Computed values

Q: What does r2SCAN meta-GGA give for cubic CuMn5S8 (copper manganese sulfide) (space group F-43m)?
A: The Cu magnetic moment is -0.19 Bohr magnetons.

Q: What does r2SCAN meta-GGA give for orthorhombic PbAl4O7 (lead aluminum oxide) (space group Pmn21)?
A: The energy spacing of the two uppermost valence bands is 0.00 eV.

Q: What does r2SCAN meta-GGA give for Ca2Zn3Ga2 (space group C2/m)?
A: The average QTAIM atomic volume of Ca is 14.6 Å³, the average QTAIM atomic volume of Zn is 20.2 Å³ and the average QTAIM atomic volume of Ga is 24.9 Å³.

Q: What does r2SCAN meta-GGA give for Sr2AgHg (space group Amm2)?
A: The ε_2^inter(3 eV) is 4.7 and the ε_2^inter(5 eV) is 2.8.